hexagonal cadmium(II) telluride; LDA; lowest optical phonon frequency at Γ (imaginary shown as negative) 26.96 cm^-1